| crystal | space group | theory | energy measured from that of the C2/m ordering with an unlike-pair fraction of 42% [meV/atom] |
|---|---|---|---|
| Pb3SnS4 | C2/c | SOGGA | -0.037 |